{"compound": "otherwise H-covered Si(001)-2×1 with rebonded SB steps", "system": "reaction Si3H8(g) → SiH(SiH3)2* + H* (dissociative adsorption) at the two atoms of the upper terrace's last dimer (bare Si and bare Si), 4.73 nm² cell", "method": "HSE06-D3(BJ)//r2SCAN+rVV10 with a ωB97M-V cluster correction", "remark": "not checked against measurements", "pre-reaction adsorption energy, negative when bound [eV]": -0.60, "reaction energy ΔE, separated reactants → product [eV]": -2.68}
{"compound": "SiO₂(101) surface (α-cristobalite) bearing 4.9 OH/nm² as single silanols", "system": "reaction O-Hf(C5H5)(NMe2)2* + O3 → O-Hf(NMe2)2(C5H5O3)* (oxidant's insertion; following O-H* + HfCp(NMe2)3 → O-Hf(C5H5)(NMe2)2* + HNMe2; the grafted Hf is bonded to one O of the surface), lateral cell area of 1.63 nm²", "method": "RPBE//r2SCAN+rVV10", "remark": "not checked against measurements; an electron probably moves on adsorption; its electronic state is in doubt; the surface has already gained unpaired spins", "pre-reaction adsorption energy, negative when bound [eV]": -0.27}
{"compound": "Si0.5Ge0.5(100)-(2×1), with one Cl on each dimer atom", "system": "etch step (*Si)2(*SiCl)GeCl + HCl(g) → (*Si)2GeCl2 + *SiHCl (HCl breaking the Ge-Si dimer bond), at a site where one Ge atom starts bonded to Cl at 2.16, Si at 2.40, Si at 2.41, Si at 2.46 Å, 1.22 nm² cell", "method": "HSE06-D3(BJ)//r2SCAN+rVV10", "remark": "not checked against measurements; one random arrangement of the alloy", "binding energy of the reactant on the surface before reaction (negative if bound) [eV]": -0.18, "ΔE_rxn (separated reactants → product) [eV]": 0.17}